With EAM (force field), we obtain for AgMo [Pm-3m] (remark: doubtful) a structural energy difference relative to the P21/m form of 197.9 meV atom⁻¹.